According to r²SCAN, tetragonal SrRh4In2Ge4 (#121) has an electron occupation of the 4s subshell per germanium atom of 1.4, a band center ε_4s − EF of occupied Ge states of -8.78 eV, an electron occupation of the 4p subshell per germanium atom of 2.7 and a band center ε_4p − EF of occupied Ge states of -3.25 eV.

At the r²SCAN level, tetragonal CoIrPt (#107) shows an electron occupation of the 3d subshell per cobalt atom of 7.6, a band center ε_3d − EF of occupied Co states of -2.76 eV, an electron occupation of the 5d subshell per iridium atom of 8.0, a band center ε_5d − EF of occupied Ir states of -3.40 eV, an electron occupation of the 5d subshell per platinum atom of 8.9 and a band center ε_5d − EF of occupied Pt states of -3.94 eV.

According to r²SCAN, orthorhombic Au14GeSb (#38) has an electron occupation of the 5d subshell per gold atom of 9.8, a band center ε_5d − EF of occupied Au states of -4.32 eV, an electron occupation of the 4s subshell per germanium atom of 1.8, a band center ε_4s − EF of occupied Ge states of -7.80 eV, an electron occupation of the 4p subshell per germanium atom of 2.7 and a band center ε_4p − EF of occupied Ge states of -4.23 eV.

At the r²SCAN level, tetragonal Ni9Ge2S2 (#119) shows an electron occupation of the 3d subshell per nickel atom of 8.9, a band center ε_3d − EF of occupied Ni states of -2.15 eV, an electron occupation of the 4s subshell per germanium atom of 1.5, a band center ε_4s − EF of occupied Ge states of -10.10 eV, an electron occupation of the 4p subshell per germanium atom of 3.1 and a band center ε_4p − EF of occupied Ge states of -5.06 eV.

According to r²SCAN, monoclinic LiSn2F5 (#9) has an electron occupation of the 5s subshell per tin atom of 1.7, a centroid of the occupied Sn 5s PDOS (E_VBM = 0) of -3.41 eV, an electron occupation of the 5p subshell per tin atom of 0.9, a centroid of the occupied Sn 5p PDOS (E_VBM = 0) of -3.69 eV, an electron occupation of the 2p subshell per fluorine atom of 5.6 and a centroid of the occupied F 2p PDOS (E_VBM = 0) of -4.04 eV.

At the r²SCAN level, monoclinic AmSiF7 (#4) shows an electron occupation of the 2p subshell per fluorine atom of 5.6 and a centroid of the occupied F 2p PDOS (E_VBM = 0) of -5.01 eV.

At the r²SCAN level, orthorhombic LuNiC2 (#38) shows an electron occupation of the 2p subshell per carbon atom of 3.3 and a band center ε_2p − EF of occupied C states of -5.88 eV.

At the r²SCAN level, orthorhombic Sc3PdGaAl2Ge2 (#38) shows an electron occupation of the 4p subshell per gallium atom of 2.4, a band center ε_4p − EF of occupied Ga states of -3.90 eV, an electron occupation of the 3p subshell per aluminum atom of 2.3, a band center ε_3p − EF of occupied Al states of -4.06 eV, an electron occupation of the 4s subshell per germanium atom of 1.3 and a band center ε_4s − EF of occupied Ge states of -9.52 eV.